Calculated properties

r²SCAN predicts that Y2NiAs2 (P63/mmc) has a bulk modulus of 102 GPa.
r²SCAN gives orthorhombic HfTa2P (Cmcm) a bulk modulus of 198 GPa.
r²SCAN predicts that Mn13Fe3 (Amm2) has a bulk modulus of 88 GPa.
r²SCAN predicts that tetragonal Sc2HfAg (P4/mmm) has a bulk modulus of 80 GPa.
r²SCAN gives tetragonal Ba2Fe2OS2F2 (I4/mmm) a bulk modulus of 75 GPa.
r²SCAN gives orthorhombic La3Pd4P4 (Immm) a bulk modulus of 116 GPa.
r2SCAN+rVV10 gives Sr2CaAuN (P4/mmm) a bulk modulus of 51 GPa.
r2SCAN+rVV10 predicts that tetragonal AuInTe2 (P-4m2) has a bulk modulus of 50 GPa.
r²SCAN gives TiNb2Bi (Cmcm) a bulk modulus of 111 GPa.
r²SCAN gives tetragonal ordered Cs0.25K0.25Na0.5Li3SiO4 (I4/m) a bulk modulus of 73 GPa.
r²SCAN predicts that triclinic MgZr(PO4)2·4H2O (P-1) has a bulk modulus of 44 GPa.
r²SCAN gives monoclinic Ca2Co2Si2C (C2/m) a bulk modulus of 92 GPa.
r²SCAN gives tetragonal Er2CdGe2 (P4/mbm) a bulk modulus of 84 GPa.
r2SCAN+rVV10 predicts that orthorhombic SrCd2Br6·8H2O (P21212) has a bulk modulus of 27 GPa.
r²SCAN predicts that trigonal SrGeTeO6 (P-31c) has a bulk modulus of 112 GPa.
r²SCAN predicts that monoclinic Sr2ZnWO6 (P21/c) has a bulk modulus of 151 GPa.